Q: What does r²SCAN+rVV10 give for C<sub>13</sub>H<sub>11</sub>ClN<sub>2</sub>O<sub>7</sub> (P-1, triclinic)?
A: The conduction-band effective mass is 11.00 m_e.

Task: estimate the r²SCAN+rVV10 result for K5BrCl4 (R-3m).
Answer: conduction-band effective mass 0.44 m_e

Q: What does r²SCAN+U give for Ba3Sr5Mo8O24 (P222)?
A: The conduction-band effective mass is 1.30 m_e.

Task: estimate the r²SCAN+rVV10 result for Mg<sub>2</sub>CaI<sub>6</sub> (C2/m, monoclinic).
Answer: conduction-band effective mass 1.10 m_e

Q: What does r²SCAN+rVV10 give for PaHgRb<sub>2</sub>Cl<sub>6</sub> (R3, rhombohedral)?
A: The conduction-band effective mass is 31.00 m_e.

Task: estimate the r²SCAN+rVV10 result for C<sub>6</sub>H<sub>8</sub>CuIN<sub>2</sub> (P2<sub>1</sub>/c, monoclinic).
Answer: conduction-band effective mass 3.10 m_e

Task: estimate the r²SCAN+rVV10 result for C14H28Cu2O20 (P-1).
Answer: conduction-band effective mass 11.00 m_e

Q: What does r²SCAN give for Na3Sc2RuO6 (C2/m)?
A: The conduction-band effective mass is 18.00 m_e.

Task: estimate the r²SCAN+rVV10 result for HfDy<sub>3</sub>Rb<sub>3</sub>S<sub>8</sub> (R-3m, rhombohedral).
Answer: conduction-band effective mass 0.62 m_e

Task: estimate the r²SCAN+rVV10 result for Ag2HgGeTe4 (I-4).
Answer: conduction-band effective mass 0.03 m_e

Q: What does r²SCAN+rVV10 give for AuKGeS<sub>3</sub> (P2<sub>1</sub>/c, monoclinic)?
A: The conduction-band effective mass is 1.90 m_e.

Task: estimate the r²SCAN+rVV10 result for LaPoI (Pmmn).
Answer: conduction-band effective mass 1.20 m_e